{"formula": "SnGe2SSe5", "sg": "Cm", "xc": "HSE06+D3", "calculated band gap [eV]": 0.9}